a-Ga-Zn-O (cation ratio Ga:Zn = 2:1), Ga atom (bonded to 4 O; 3.14 Å from the defect) at interstitial H (charge +1; as a hydroxyl; nearest metals Ga at 2.4 Å, Zn at 2.5 Å, Zn at 2.6 Å, Ga at 2.8 Å and Ga at 3.1 Å); LAK on r2SCAN geometries (remark: such values missed their lab check; a learned potential made the glass); ⁷¹Ga C_Q -22.7 MHz
HCOOH* → HCO* + OH* on C6H6/Mo(321) (C6H6 precoverage = 1.2 nm⁻²), 1.67 nm² cell; RPBE//rev-vdW-DF2 (remark: not checked against measurements); reaction energy E_rxn, non-interacting separate adsorbates -1.47 eV
reaction S(O)2(OH)(OOH) + Si2H6 → H2SO4 + SiH2(OH)(SiH3) in aqueous solution, undissociated molecules at 1 mol/L in pure water, no explicit solvent; LC-ωPBE-D3(BJ)/SMD//B3LYP-D4 (remark: checked against only a few measurements); change in Gibbs energy on reaction at 25 °C -432.3 kJ/mol
monoclinic ZrO2(-111) hydroxylated to 4.5 bridged OH groups/nm², Si atom (bonded to 3 O and C) of intact adsorbed (3-aminopropyl)triethoxysilane, coverage 0.75 per nm²; HSE06 ΔSCF on r2SCAN+rVV10 geometries (remark: its lab check passed, but had no case like this; a bond of the surface opens); EB(Si 2p3/2) (adsorbate-free surface E_vac = 0, calibrated to one experimental line) 107.14 eV
gaseous MoOBr, name: bromooxomolybdenum; binary-encounter-Bethe (BEB) theory on G0W0 levels//ωB97X-D3(BJ) (remark: not checked against measurements); k_ion (Maxwellian electrons, kBT = 2 eV) 4.3e-16 m³/s; k_ion (Maxwellian electrons, kBT = 3 eV) 3.2e-15 m³/s; k_ion (Maxwellian electrons, kBT = 5 eV) 1.8e-14 m³/s; k_ion (Maxwellian electrons, kBT = 10 eV) 8.6e-14 m³/s
nitrogen incorporated in place of oxygen in an amorphous Ga-Zn-O network (Ga-to-Zn ratio of 1 to 1), at an O site originally bonded to Ga at 1.85 Å, Ga at 1.89 Å, Zn at 2.12 Å, Zn at 2.25 Å, Fermi level at the conduction band minimum, against ½N2 and ½O2; DFT-r2SCAN (remark: a learned potential made the glass; not checked against measurements, and a related check on crystals missed; one site in one model; the holes would rather be in the valence band); E^f (q = +1) 6.25 eV
dissociation of adsorbed SiH4 into adsorbed SiH3 and H on O-precovered Ru(10-15) (8.9 O atoms per nm²), 1.35 nm² cell; r2SCAN+rVV10//rev-vdW-DF2 (remark: the same calculation in rev-vdW-DF2 missed its lab check on clean surfaces' barriers; the layer rearranges into a higher form than its reference, and a lower one may exist; the search may have missed a lower arrangement of the layer; the saddle is mainly another motion than the bond's breaking); ETS − E(separately adsorbed products) 1.20 eV; energy of the activated complex relative to the reactant in the gas phase -1.28 eV
m-HfO2, native oxygen interstitial next to a tungsten substitutional on hafnium, charge -1, spin 1/2, about C1 symmetry, nucleus: O with 3 Hf at 2.17 to 2.27 Å and 1 W at 2.25 Å, 2.25 Å from the atom with the most spin; r2SCAN on HSE06 geometries; ¹⁷O quadrupole coupling constant -2.06 MHz; spin density integrated over the atom's Voronoi cell 0.024 electrons
alpha-quartz GeO2 (#152), yttrium substitutional on germanium, charge 0, spin 1/2, about C1 symmetry, nucleus: Y with 6 O at 2.04 to 3.05 Å, part of the defect, 2.48 Å from the atom with the most spin; DFT-HSE06 (remark: a lower, rearranged state exists; the isotropic part lacks core polarization); smallest-magnitude principal value of the ⁸⁹Y hyperfine tensor 4.78 MHz; yttrium-89 principal hyperfine coupling of intermediate magnitude 4.82 MHz; ⁸⁹Y hyperfine A-tensor eigenvalue of largest magnitude 4.97 MHz
bare cubic zinc-blende ZnS(110), etch step Cl2(g) → Cl (on 1 S) + Cl (on 1 Zn) (Cl2 breaking its Cl-Cl bond), 1.22 nm² cell; r2SCAN+rVV10 (remark: not checked against measurements); binding energy of the reactant on the surface before reaction (negative if bound) -0.45 eV; reaction energy relative to the separated reactants -0.96 eV
vacancy-compensated Al-doped Hf0.5Zr0.5O2 in the antipolar Pbca structure, 12.5% Al on cation sites, 3.12% V_O on O sites, clamped to the polar phase's (001) plane at +2% biaxial strain, in its own lowest orientation, one quasi-random Hf14Zr14Al4O62 cell; r2SCAN+rVV10; average Bader charge of Al 2.59 e; average Bader charge of Hf 2.72 e; average Bader charge of Zr 2.68 e; average Bader charge of O -1.39 e
the gas-phase ligand exchange Sc(MeCp)3 + AlCl3 → Sc(MeCp)2Cl + Al(MeCp)Cl2; ωB97X-D3(BJ); length of the reacting Sc–C bond in the first reactant 2.50 Å; Mayer bond order of the reacting Sc-C bond in the first reactant 1.63; Sc partial charge in the first reactant (Hirshfeld scheme) 0.42 e; Al–Cl bond length (reacting bond, second reactant) 2.07 Å; Mayer bond index for the Al-Cl bond that reacts in the second reactant 1.27; Al Hirshfeld charge (reactant 2) 0.54 e